Computed values

Task: estimate the PBE result for SiGe$_5$N$_8$ (#6) (+3% biaxial strain in the (001) plane) (remark: doubtful).
Answer: hole mass (harmonic mean over directions) 1.365 m_e and energy relative to the unstrained cell 22.37 meV/atom

Task: estimate the r²SCAN result for Ga$_2$ScN$_3$ (#186).
Answer: hole mass (harmonic mean over directions) 0.649 m_e

Task: estimate the PBE result for Sc$_2$AlGaO$_6$ (#146) (+3.6% biaxial strain in the (0001) plane).
Answer: hole mass (harmonic mean over directions) 0.945 m_e, energy relative to the unstrained cell 32.41 meV/atom and mean in-plane stress, positive in tension 13.52 GPa

Q: What does optB88-vdW give for Sn2Pt2S7Se (Cm) (+1.5% uniaxial strain along [100])?
A: The hole mass (harmonic mean over directions) is 1.034 m_e.

Task: estimate the PBE+D3(BJ) result for HfPtS$_4$ (#10) (+0.8% uniaxial strain along [001]).
Answer: hole mass (harmonic mean over directions) 0.604 m_e, energy relative to the unstrained cell 0.294 meV/atom and uniaxial stress, positive in tension 0.706 GPa

Task: estimate the WC result for NaSc₂CuO₄ (C2/m, No. 12) (remark: doubtful).
Answer: hole mass (harmonic mean over directions) 2.421 m_e

Task: estimate the PBE result for SrAl$_2$TiO$_6$ (#123).
Answer: hole mass (harmonic mean over directions) 0.627 m_e

Q: What does PBE+D3(BJ) give for WSSe (#164) (-1% uniaxial strain along [11-20])?
A: The hole mass (harmonic mean over directions) is 0.765 m_e, the energy relative to the unstrained cell is 1.348 meV/atom and the uniaxial stress, positive in tension is -2.255 GPa.

Q: What does PBE give for MgZn$_2$In$_2$O$_6$ (#160) (+2.4% biaxial strain in the (0001) plane, other dimensions held)?
A: The hole mass (harmonic mean over directions) is 2.977 m_e, the energy relative to the unstrained cell is 14.88 meV/atom and the mean in-plane stress, positive in tension is 6.971 GPa.

Task: estimate the PBEsol result for Ba$_3$SrNb$_2$O$_9$ (#194) (+0.75% uniaxial strain along [1-100]).
Answer: hole mass (harmonic mean over directions) 2.286 m_e, energy relative to the unstrained cell 0.291 meV/atom and uniaxial stress, positive in tension 0.899 GPa

Task: estimate the PBEsol result for LiNa2CuSe2 (P-6m2) (remark: doubtful: the gap is so narrow that the bands may be inverted).
Answer: hole mass (harmonic mean over directions) 0.127 m_e

Q: What does PBE give for TiSiC$_2$ (#156) (at 6 GPa) (remark: doubtful)?
A: The hole mass (harmonic mean over directions) is 0.710 m_e.

Task: estimate the RPBE result for Ba3HfTi2O9 (P4mm).
Answer: hole mass (harmonic mean over directions) 1.248 m_e

Q: What does PBEsol give for Al$_3$SbAs$_2$ (#119)?
A: The hole mass (harmonic mean over directions) is 0.207 m_e, the shear modulus (Hill average) is 34.90 GPa, the Young's modulus (Hill average) is 88.79 GPa, the elastic constant C11 is 118.8 GPa and the elastic constant C12 is 27.58 GPa.

Q: What does r²SCAN give for Cd$_5$ZnSSe$_5$ (#8) (+2.4% uniaxial strain along [010])?
A: The hole mass (harmonic mean over directions) is 0.284 m_e, the energy relative to the unstrained cell is 2.125 meV/atom and the uniaxial stress, positive in tension is 1.105 GPa.

Q: What does PBE give for Li$_2$MnCl$_4$ (#65) (remark: doubtful)?
A: The hole mass (harmonic mean over directions) is 1.964 m_e.

Task: estimate the LDA result for Sb$_2$Se$_3$ (#62) (+1% uniaxial strain along [010]).
Answer: hole mass (harmonic mean over directions) 0.375 m_e

Q: What does PW91 give for Na$_3$NbO$_8$ (#121) (+1% biaxial strain in the (001) plane) (remark: doubtful)?
A: The hole mass (harmonic mean over directions) is 6.155 m_e.

Q: What does LDA give for ZrSnS$_3$Se (#156) (+1.5% uniaxial strain along [1-100]) (remark: doubtful: the gap is so narrow that the bands may be inverted)?
A: The hole mass (harmonic mean over directions) is 0.289 m_e.

Task: estimate the PBE result for BaCaW2O8 (I-4) (at 15 GPa).
Answer: hole mass (harmonic mean over directions) 1.675 m_e

Task: estimate the PBE result for MgSnTa$_2$O$_8$ (#38) (+0.5% biaxial strain in the (010) plane).
Answer: hole mass (harmonic mean over directions) 1.519 m_e, energy relative to the unstrained cell 0.267 meV/atom and mean in-plane stress, positive in tension 0.755 GPa

Task: estimate the r²SCAN result for SnBi$_2$Sb$_2$Te$_7$ (#164) (remark: doubtful: the gap is so narrow that the bands may be inverted).
Answer: hole mass (harmonic mean over directions) 0.027 m_e

Task: estimate the LDA result for HfZrS$_3$Se (#156) (+2% uniaxial strain along [0001], other dimensions held) (remark: doubtful: the gap is so narrow that the bands may be inverted).
Answer: hole mass (harmonic mean over directions) 0.275 m_e

Task: estimate the LAK result for LiGaO$_2$ (#123) (-0.8% uniaxial strain along [001]) (remark: doubtful).
Answer: hole mass (harmonic mean over directions) 1.287 m_e